Relaxed structures from a DFT study of N on As's site next to a vacancy of Ga in GaAs (F-43m)

They can include metastable forms, forms that only their symmetry keeps from distorting, and reference structures, such as a clean host or a free molecule. Many lattices were held, and may come from another functional. Learned potentials proposed many of the starting structures, and made any amorphous part.

A supercell with the defect (31 As, 31 Ga and 1 N atoms, charge -3), relaxed in r2SCAN:
63
Lattice="0 0 -11.3358 11.3362 0 0 0 -11.3362 0" pbc="T T T"
Ga 5.658 -11.328 -11.334
Ga 2.766 -8.56 -11.259
Ga 11.328 -5.657 -11.333
Ga 8.561 -2.765 -11.26
As 1.247 -10.031 -10.08
As 10.03 -1.246 -10.081
As 1.389 -4.136 -10.006
As 4.136 -1.389 -10.007
As 7.09 -9.918 -9.908
As 4.24 -7.076 -9.935
As 9.917 -7.091 -9.908
As 7.077 -4.239 -9.936
Ga 2.738 -11.231 -8.584
Ga 0.068 -8.552 -8.555
Ga 2.802 -5.614 -8.565
Ga 5.612 -2.803 -8.566
Ga 11.231 -2.737 -8.584
Ga 8.55 -0.069 -8.554
Ga 5.651 -8.501 -8.504
Ga 8.501 -5.651 -8.504
As 4.236 -9.938 -7.085
As 9.916 -9.917 -7.099
As 1.418 -7.08 -7.085
As 7.089 -7.088 -7.082
As 4.239 -4.239 -7.107
As 9.937 -4.235 -7.086
As 1.396 -1.396 -7.118
As 7.077 -1.42 -7.085
Ga 11.326 -11.326 -5.653
Ga 8.51 -8.509 -5.65
Ga 0.001 -5.658 -5.65
Ga 5.664 -5.664 -5.676
Ga 2.817 -2.816 -5.688
Ga 5.658 -0.001 -5.65
Ga 2.817 -8.552 -5.628
Ga 8.55 -2.816 -5.628
As 1.412 -9.996 -4.151
As 7.107 -9.952 -4.222
As 4.257 -7.109 -4.244
As 9.952 -7.107 -4.221
As 7.107 -4.257 -4.243
As 1.42 -4.228 -4.233
As 4.228 -1.419 -4.233
As 9.997 -1.413 -4.152
Ga 5.639 -8.562 -2.812
Ga 2.831 -5.676 -2.838
Ga 8.561 -5.638 -2.812
Ga 5.675 -2.831 -2.838
Ga 8.594 -11.261 -2.73
Ga 11.261 -8.592 -2.729
Ga 0.308 -2.638 -2.643
Ga 2.638 -0.307 -2.643
N 1.683 -1.683 -1.692
As 4.15 -9.998 -1.406
As 1.415 -7.1 -1.409
As 7.104 -7.104 -1.406
As 4.23 -4.231 -1.426
As 9.998 -4.15 -1.405
As 7.101 -1.415 -1.411
As 10.095 -10.096 -1.201
Ga 2.635 -2.635 -0.311
Ga 8.574 -8.575 -0.051
Ga 5.66 -5.66 -0.021

A supercell with the defect (31 As, 31 Ga and 1 N atoms, charge -3), relaxed in HSE06:
63
Lattice="0 0 -11.3358 11.3362 0 0 0 -11.3362 0" pbc="T T T"
Ga 2.762 -8.564 -11.258
Ga 8.565 -2.761 -11.259
As 1.236 -10.034 -10.083
As 10.033 -1.233 -10.084
As 1.391 -4.135 -10.01
As 4.135 -1.392 -10.011
As 7.089 -9.917 -9.909
As 4.237 -7.077 -9.936
As 9.916 -7.089 -9.909
As 7.079 -4.237 -9.936
Ga 2.736 -11.232 -8.589
Ga 0.065 -8.551 -8.553
Ga 2.801 -5.615 -8.565
Ga 5.614 -2.802 -8.566
Ga 11.232 -2.734 -8.59
Ga 8.549 -0.066 -8.552
Ga 5.651 -8.501 -8.504
Ga 8.502 -5.65 -8.504
As 4.234 -9.938 -7.087
As 9.913 -9.914 -7.095
As 1.418 -7.08 -7.084
As 7.088 -7.087 -7.082
As 4.24 -4.241 -7.109
As 9.938 -4.234 -7.088
As 1.397 -1.397 -7.119
As 7.076 -1.42 -7.084
Ga 11.328 -11.327 -5.654
Ga 0.001 -5.659 -5.651
Ga 5.665 -5.665 -5.674
Ga 2.819 -2.819 -5.688
Ga 5.658 -0.001 -5.65
Ga 2.816 -8.553 -5.627
Ga 8.507 -8.507 -5.648
Ga 8.553 -2.816 -5.627
As 7.105 -9.95 -4.22
As 4.257 -7.108 -4.244
As 9.95 -7.105 -4.22
As 7.108 -4.257 -4.244
As 1.419 -4.227 -4.234
As 4.226 -1.419 -4.234
As 1.414 -9.999 -4.149
As 10 -1.414 -4.15
Ga 5.637 -8.561 -2.809
Ga 2.832 -5.675 -2.838
Ga 8.561 -5.636 -2.809
Ga 5.675 -2.832 -2.838
Ga 8.597 -11.259 -2.729
Ga 11.259 -8.597 -2.728
Ga 0.314 -2.636 -2.639
Ga 2.636 -0.313 -2.639
N 1.686 -1.685 -1.693
As 4.148 -10 -1.407
As 1.415 -7.103 -1.413
As 7.103 -7.103 -1.406
As 4.231 -4.232 -1.425
As 10 -4.148 -1.407
As 7.102 -1.415 -1.414
As 10.1 -10.102 -1.192
Ga 2.634 -2.634 -0.317
Ga 8.576 -8.576 -0.051
Ga 5.659 -11.33 0
Ga 5.661 -5.661 -0.018
Ga 11.33 -5.659 0.001

A supercell with the defect (31 As, 31 Ga and 1 N atoms, charge -3), relaxed in PBEsol:
63
Lattice="0 0 -11.3358 11.3362 0 0 0 -11.3362 0" pbc="T T T"
Ga 2.76 -8.563 -11.257
Ga 8.565 -2.758 -11.258
As 1.207 -10.041 -10.112
As 10.042 -1.205 -10.112
As 1.385 -4.128 -10.014
As 4.127 -1.385 -10.015
As 7.087 -9.917 -9.904
As 4.235 -7.076 -9.936
As 9.917 -7.088 -9.904
As 7.078 -4.235 -9.937
Ga 2.723 -11.221 -8.6
Ga 0.065 -8.553 -8.553
Ga 2.798 -5.609 -8.568
Ga 5.608 -2.799 -8.57
Ga 11.222 -2.722 -8.601
Ga 8.552 -0.066 -8.553
Ga 5.647 -8.498 -8.502
Ga 8.499 -5.647 -8.502
As 4.229 -9.94 -7.091
As 9.911 -9.912 -7.095
As 1.418 -7.081 -7.087
As 7.088 -7.088 -7.081
As 4.238 -4.238 -7.108
As 9.94 -4.228 -7.093
As 1.393 -1.392 -7.129
As 7.078 -1.42 -7.088
Ga 5.662 -11.333 -5.652
Ga 11.327 -11.327 -5.654
Ga 5.664 -5.663 -5.675
Ga 11.333 -5.662 -5.652
Ga 2.814 -2.813 -5.693
Ga 2.819 -8.551 -5.625
Ga 8.505 -8.505 -5.643
Ga 8.551 -2.818 -5.626
As 7.114 -9.956 -4.211
As 4.26 -7.109 -4.241
As 9.956 -7.114 -4.21
As 7.109 -4.26 -4.241
As 1.416 -4.226 -4.237
As 4.226 -1.416 -4.236
As 1.414 -9.999 -4.147
As 9.999 -1.415 -4.147
Ga 5.639 -8.563 -2.806
Ga 2.832 -5.673 -2.84
Ga 8.563 -5.639 -2.807
Ga 5.672 -2.832 -2.84
Ga 8.609 -11.259 -2.714
Ga 11.258 -8.61 -2.713
Ga 0.314 -2.64 -2.643
Ga 2.639 -0.314 -2.642
N 1.68 -1.681 -1.693
As 4.144 -10.001 -1.403
As 1.415 -7.104 -1.416
As 7.114 -7.114 -1.4
As 4.23 -4.231 -1.424
As 10.001 -4.145 -1.404
As 7.103 -1.416 -1.415
As 10.134 -10.135 -1.147
Ga 2.633 -2.633 -0.319
Ga 5.661 -11.331 0
Ga 8.586 -8.587 -0.041
Ga 5.666 -5.665 -0.022
Ga 11.331 -5.662 -0.001

A supercell with the defect (31 As, 31 Ga and 1 N atoms, charge -3), relaxed in RPBE:
63
Lattice="0 0 -11.3358 11.3362 0 0 0 -11.3362 0" pbc="T T T"
Ga 2.751 -8.57 -11.253
Ga 8.57 -2.75 -11.254
As 1.188 -10.074 -10.139
As 10.074 -1.187 -10.141
As 1.385 -4.128 -10.008
As 4.128 -1.385 -10.008
As 7.094 -9.919 -9.906
As 4.234 -7.082 -9.937
As 9.919 -7.096 -9.906
As 7.082 -4.234 -9.937
Ga 2.717 -11.216 -8.603
Ga 0.075 -8.568 -8.566
Ga 2.799 -5.608 -8.57
Ga 5.608 -2.799 -8.571
Ga 11.217 -2.716 -8.604
Ga 8.567 -0.075 -8.566
Ga 5.65 -8.501 -8.503
Ga 8.501 -5.651 -8.504
As 4.229 -9.941 -7.093
As 9.913 -9.913 -7.099
As 1.425 -7.087 -7.095
As 7.087 -7.088 -7.081
As 4.237 -4.237 -7.106
As 9.941 -4.229 -7.095
As 1.393 -1.393 -7.129
As 7.087 -1.426 -7.096
Ga 11.327 -11.327 -5.654
Ga 0.001 -5.665 -5.656
Ga 5.662 -5.662 -5.676
Ga 2.811 -2.811 -5.688
Ga 5.666 -0.002 -5.656
Ga 2.819 -8.55 -5.624
Ga 8.506 -8.505 -5.645
Ga 8.551 -2.819 -5.625
As 7.117 -9.958 -4.211
As 4.26 -7.105 -4.239
As 9.958 -7.117 -4.211
As 7.106 -4.26 -4.24
As 1.407 -4.219 -4.231
As 4.219 -1.408 -4.23
As 1.415 -9.994 -4.148
As 9.994 -1.415 -4.148
Ga 5.64 -8.563 -2.807
Ga 2.83 -5.666 -2.838
Ga 8.564 -5.639 -2.807
Ga 5.667 -2.831 -2.839
Ga 8.616 -11.254 -2.707
Ga 11.254 -8.616 -2.707
Ga 0.296 -2.628 -2.632
Ga 2.628 -0.296 -2.632
N 1.634 -1.634 -1.648
As 4.145 -9.996 -1.405
As 1.416 -7.103 -1.416
As 7.121 -7.12 -1.403
As 4.223 -4.223 -1.412
As 9.996 -4.145 -1.405
As 7.103 -1.417 -1.417
As 10.163 -10.164 -1.13
Ga 2.621 -2.62 -0.301
Ga 8.6 -8.601 -0.051
Ga 5.662 -11.33 -0.001
Ga 5.667 -5.667 -0.025
Ga 11.33 -5.663 0
